Calculated properties

r2SCAN+rVV10 run on adsorbate-free Mo(110), band of the umbrella of CH3 bonded to N (2 modes per cell) at the reacting site before the step NMe2* + H* → HNMe2 (earlier: HNMe2 dissociates at a bond to H), 1.1 nm² surface cell (remark: such values missed their lab check in r2SCAN+rVV10) finished: harmonic wavenumber (intensity-weighted mean) = 1444 cm-1, harmonic wavenumber with D in place of H = 1110 cm-1